Task: estimate the revPBE result for K₆NbSbSe₈ (R3) (remark: doubtful: it includes the strain energy of another functional's geometry).
Answer: formation energy -1.0 eV/atom

Q: What does PBE give for SnGe (F-43m)?
A: The formation energy is 0.0 eV/atom.

Task: estimate the PET-OMat-S (machine-learned potential) result for IrCoNi₂Al₄ (Pmmm).
Answer: formation energy -0.7 eV/atom

Task: estimate the PBE result for HfVS₄ (P2₁/c) (remark: doubtful: it includes the strain energy of another functional's geometry).
Answer: formation energy -1.1 eV/atom

Task: estimate the LDA result for Sr₂TiBiO₆ (P4/mmm).
Answer: formation energy -2.7 eV/atom

Task: estimate the vdW-DF-cx result for BiAsSe₂ (P3m1).
Answer: formation energy -0.2 eV/atom

Task: estimate the PBE+D3(BJ) result for Cd₂AsCl (R-3m) (remark: doubtful: it includes the strain energy of another functional's geometry).
Answer: formation energy -0.4 eV/atom

Q: What does rev-vdW-DF2 give for Cr2PCl (P4mm)?
A: The formation energy is -0.1 eV/atom.

Task: estimate the PBE result for YScSi₂O₇ (C2/c) (C2 order with 33% unlike pairs) (remark: doubtful: it includes the strain energy of another functional's geometry).
Answer: formation energy -3.1 eV/atom

Task: estimate the PBE result for Fe2Co3Ni3 (P-4m2).
Answer: formation energy 0.0 eV/atom

Task: estimate the PBEsol result for SrIn2P2 (P63/mmc).
Answer: formation energy -0.6 eV/atom

Task: estimate the PBEsol result for AgNbO3 (Pm-3m).
Answer: formation energy -1.9 eV/atom